compound; space group; functional; result
intermetallic KPt₂Cu₃; P6/mmm; r2SCAN; cell volume per atom 17.0 Å^3/atom
Mg2ZnS3; C2/m; r2SCAN+rVV10; formation energy from the elements -1.35 eV atom⁻¹